Computed values

| Compound | Space group | Functional | Result |
|---|---|---|---|
| Cu10ZnAl6 | P-31m, no. 162 | DFT-r2SCAN | electron occupation of the 3d subshell per copper atom 9.7; occupied Cu 3d band centre relative to EF -3.83 eV; electron occupation of the 3d subshell per zinc atom 9.9; occupied Zn 3d band centre relative to EF -8.07 eV; electron occupation of the 3p subshell per aluminum atom 2.8; occupied Al 3p band centre relative to EF -4.22 eV |
| alpha-FeSO4 | Cmcm, no. 63 | r²SCAN+U | EFG tensor eigenvalue Vzz for Fe 16.9 ×10²¹ V/m²; ηQ(Fe) 0.38; EFG tensor eigenvalue Vzz for S 0.42 ×10²¹ V/m²; ηQ(S) 0.60; abs(CQ) for S 0.705 MHz; highest NQR transition frequency for S 0.373 MHz |
| Y3Pd8Cu | R3m, no. 160 | DFT-r2SCAN | EFG tensor eigenvalue Vzz for Cu -1.50 ×10²¹ V/m²; ηQ(Cu) 0.00; abs(CQ) for Cu 7.98 MHz; highest NQR transition frequency for Cu 3.99 MHz |
| La2SiTe | P6_3/mmc, no. 194 | r²SCAN+rVV10 | L* (CIELAB colour) 61; CIELAB a* 3; yellowness (b*) -9; chroma in the CIE L*a*b* colour space 10 |
| Ag2Cr2TiS6 | P-31m, no. 162 | r²SCAN shifted to the HSE06 gap | refractive index for 589 nm light polarised normal to the c axis 4.36; refractive index for 589 nm light polarised parallel to the c-axis 3.51 |
| Ra3MgNb2O9 | P-3m1, no. 164 | DFT-HSE06 | calculated smallest valence-to-conduction band separation at the same k-point 4.43 eV; calculated band gap including spin-orbit coupling 4.24 eV; calculated lowest direct bandgap including spin-orbit interaction 4.24 eV |
| Au4In3Ga4 | Immm, no. 71 | DFT-r2SCAN | shortest Au–Ga distance 2.59 Å; shortest Au–In distance 2.85 Å; shortest In–In bond length 3.02 Å |
| Ti4NbFe | C2/m, no. 12 | DFT-r2SCAN | shortest Ti–Fe distance 2.46 Å; shortest Nb–Fe distance 2.77 Å |